formula, space group, system, functional, remark, surface energy σ [J/m^2]
potassium gold cobalt oxide (K2AuCoO4), #38, "(010) face, 8.8-Å-thick slab", PBEsol, -, 0.21
MoSi2-type AlAu2, -, "(100) face, 11.7-Å-thick slab", PBEsol, -, 1.40
SnPb4SeTe4, #107, "(110) face, 6.4-Å-thick slab", r²SCAN, -, 0.13
ordered YAs0.2Sb0.8, #139, "(100) face, 8.6-Å-thick slab", HSE06, doubtful: it includes the strain energy of another functional's geometry, 1.11